DFT results

alpha-Al2O3 (R-3c), W on Al's site, net spin 0 μB at charge +3 and 1 μB at charge +2
functional: r2SCAN
remark: a lower state was found; such values missed their lab check
free-to-bound emission linewidth at 0 K (electron capture in charge state +3): 0.71 eV

the aqueous cleavage of the In-O bond of In(OH)2(H2O)-OIn(OH)2(H2O) (a cluster model of In2O3) by NH2OH (by its O), 3 further explicit waters, etchant at 1 mol/L, a path on which the metal first binds the new group
functional: PBE0-D3(BJ)/SMD//B3LYP-D4
remark: this method missed its lab check; includes the metal's uptake of water; the metal may hold too few waters; forms with a further bridge, which can be much lower, were left out
ΔG(separated reactants → reactant complex) at 25 °C: -30.1 kJ/mol
Gibbs free energy of the first transition state (In-N bond formation) relative to the separated reactants at 25 °C: -10.6 kJ/mol
Gibbs free energy of the first intermediate (bond intact, new non-water ligand on the metal) relative to the separated reactants at 25 °C: -55.9 kJ/mol
ΔG of TS2 relative to the separated reactants (In–O formation and In–N cleavage, 25 °C): -2.9 kJ/mol
free energy of the product complex with respect to the isolated reactants at 25 °C: -20.0 kJ/mol

rutile titanium dioxide (P42/mnm, tetragonal), point defect Ir(Ti), net spin 3 μB at charge +2 and 2 μB at charge +1
functional: HISS
remark: depends on the cell's size; such barriers missed their lab check, and real ones can be far lower
electron capture barrier Eb (classical, CCD, initial charge state q = +2): 1.04 eV
Marcus barrier for conduction-band electron capture by the +2 charge state: 1.08 eV

amorphous InGaZnO_x (In/Ga/Zn molar ratio 1/3/2), O atom (bonded to 2 Ga and 2 Zn; to 2 Ga and 1 Zn without the defect; 3.88 Å from the defect) at interstitial H (charge -1; as a hydroxyl; nearest metals Zn at 2.4 Å, Zn at 2.4 Å, Zn at 2.4 Å, Ga at 2.6 Å and In at 2.7 Å)
functional: HSE06 on r2SCAN geometries
remark: such values missed their lab check; a learned potential made the glass; metals trap two of the electrons, and in HSE06 such forms are almost never as stable as charge +1; includes a lasting rearrangement of the glass
C_Q (e²qQ/h) of ¹⁷O: -2.72 MHz

amorphous indium-gallium oxide (3:1 In:Ga), In atom (neighbours O at 2.06, 2.16, 2.23 and 2.27 Å; H at 1.87 Å; nearest metal In at 3.13 Å; 1.87 Å from the defect) at an O vacancy with one H 2.3 Å away (charge -1; as H on metal; the missing O was bonded to 3 In; the metals nearest to the vacant site are In at 1.3 Å, In at 2.0 Å, In at 2.5 Å, In at 3.7 Å and In at 3.8 Å)
functional: r2SCAN
remark: not checked against measurements; a learned potential made the glass; the structure isn't a minimum in HSE06; it may ionize in a larger cell; metals trap two of the electrons, and in HSE06 such forms are almost never as stable as charge +1; without the cell's charged background, about 0.2 eV higher per unit of positive charge; with the core hole its sign may differ
In 1s BE shift (initial state only) vs. mean In BE of the defect-free film: 0.36 eV
ΔEB(In 1s, initial state) with respect to the same site in the defect-free cell: 0.85 eV

ZnTe (F-43m) with Cu on 6.25% of the Zn sites (1.1×10²¹ cm⁻³), periodic array of neutral dopants, at the undoped r2SCAN+rVV10 lattice, no spin-orbit coupling
functional: TASK on r2SCAN geometries
remark: not checked against measurements
theoretical forbidden energy gap of the dopant-free host: 2.618 eV

wurtzite AlN with Sr on 4.17% of the cation sites and Hf on 4.17% of the cation sites, stress-free, one quasi-random Al44Sr2Hf2N48 cell, uniform polarization reversal through the layered hexagonal structure
functional: PBEsol
remark: the same calculation in r2SCAN+rVV10 missed its lab check; real films switch at far lower fields
intrinsic switching field from the maximum slope of the energy path, forward: 25.1 MV/cm
intrinsic Ec from the steepest slope of the path (backward): 24.9 MV/cm

amorphous In-Zn oxide (In:Zn = 5:1), O atom (neighbours Zn at 1.99 Å (which has 4 O), In at 2.17 Å (6 O), In at 2.22 Å (5 O), In at 2.23 Å (6 O)), defect-free, quenched sample 3, 1 eV broadening, energy scale calibrated to ZnO's measured peak
functional: r2SCAN with a full core hole
remark: such values missed their lab check; a learned potential made the glass
photon energy at which the O K-edge absorption cross section first reaches 0.25 Mb: 531.66 eV
absorption-weighted mean photon energy ⟨E⟩ at the O K edge from 528 to 548 eV: 538.25 eV
position of the 1st of 3 absorption peaks at the O K edge: 533.9 eV
O K-edge absorption peak energy (2nd of 3 peaks): 536.7 eV
energy of the 3rd of 3 peaks in the O K-edge XAS spectrum: 538.4 eV

MFM capacitor at 0 V (ferroelectric: tetragonal P4mm PbTiO3 (001), both electrodes: Cu (001)), 16 cation planes thick, ending in TiO2 below and PbO above, fcc Cu strained to fit the film, abrupt single-domain model, polarized toward the top interface
functional: PBEsol with a finer k-mesh on r2SCAN+rVV10 geometries
remark: the same calculation in HSE06 missed its lab check; the electrode is strained by up to 8.7%; a band edge is near the Fermi level in r2SCAN+rVV10, so carriers may spill into the film
electron SBH at the interface on the tail side of the polarization vector: 0.81 eV
EC − EF at the interface that the polarisation points towards: 0.11 eV
hole Schottky barrier height with polarization pointing away from the interface: 0.86 eV
Φp (P pointing toward the interface): 1.57 eV

Al/TaC(100) (single adatom, bare surface)
functional: transition-state theory on r2SCAN+rVV10
remark: this method missed its lab check on barriers
Γ_hop per path in the easiest direction at 25 °C: 73000 s⁻¹
Γ_hop per path in the easiest direction at 100 °C: 2.4e+06 s⁻¹
Γ_hop per path in the easiest direction at 250 °C: 1.3e+08 s⁻¹
Γ_hop per path in the easiest direction at 400 °C: 1.2e+09 s⁻¹

rhombohedral Bi3SbTe6 (R-3m, rhombohedral), point defect Li(i), an ordered alloy
functional: DD-RSH-CAM
nearest-neighbor Li-Te distance (charge state +1): 2.89 Å

(0001)-oriented GaN with NH2 (θ = 0.75) and NH3 (θ = 0.25) preadsorbed on separate top Ga atoms, plus HF adsorbed at an areal density of 1.9 × 10¹⁴ cm⁻², reaction HF(g) → HF(surface, split or whole), 1.05 nm² cell
functional: HSE06//r2SCAN+rVV10
remark: not checked against measurements; the polar slab has an unscreened field
coverage-averaged reaction energy, 0 → this coverage: -1.42 eV
mean ΔE_rxn from 1.0 nm⁻² up to this coverage: -1.32 eV

the aqueous cleavage of the Si-Ge bond of SiH2-Ge on an edge of a ten-atom cage cut from silicon and capped with H, as on a (100) face, with Si elsewhere (a cluster model of SiGe) by OH⁻, 3 further explicit waters, etchant at 1 mol/L, direct path with no adduct
functional: ωB97M-V/SMD//B3LYP-D4
remark: this method missed its lab check
ΔG(separated reactants → reactant complex) at 25 °C: 31.1 kJ/mol
free energy of TS1 with respect to the isolated reactants at 25 °C (Si–O bond forming, Si–Ge bond breaking, hydrogen transfer): 52.2 kJ/mol
ΔG of the intermediate vs. separated reactants (bond broken, new group bound to the center, 25 °C): -4.1 kJ/mol
relative Gibbs energy of TS2 (hydrogen transfer, 25 °C, separated reactants as zero): 21.8 kJ/mol
free energy of the product complex with respect to the isolated reactants at 25 °C: -34.6 kJ/mol

amorphous indium-gallium oxide (1:2 In:Ga), O atom (neighbours Ga at 1.84 Å (which has 4 O), Ga at 1.91 Å (4 O), Ga at 1.94 Å (3 O); 2.43 Å from the defect) at an O vacancy (charge 0; the missing O was bonded to 2 In and 1 Ga; nearest metals Ga at 1.4 Å, In at 2.1 Å, In at 2.5 Å, Ga at 2.9 Å and Ga at 3.3 Å)
functional: r2SCAN ΔSCF
remark: not checked against measurements; a learned potential made the glass
XPS chemical shift ΔEb of the O 1s level relative to its mean in the defect-free film: 0.36 eV

rutile germanium dioxide, point defect Au(Ge), in its lowest form at each charge
functional: HSE06
remark: the supercell may bias an open shell's anisotropy; not checked against measurements
lowest principal value of the elastic dipole tensor for q = -1, EF = E_VBM (positive = expansive): 12.7 eV
P2 (principal elastic dipole components ordered P1 ≤ P2 ≤ P3, positive = expansive), q = -1, EF = E_VBM: 21.1 eV
largest principal value of the elastic dipole tensor in charge state -1 with the Fermi level at the VBM (positive for lattice expansion): 25.5 eV

2H-aluminum nitride, S(N)-Ge(Al) associate, charge +1, spin 1/2, about Cs symmetry
functional: HSE06
remark: this charge is never the stable one
total spin-up minus spin-down population of the Al atoms: 0.17 electrons
total spin-up minus spin-down population of the Ge atoms: 0.34 electrons
total spin-up minus spin-down population of the N atoms: 0.49 electrons
total spin-up minus spin-down population of the S atoms: 0.00 electrons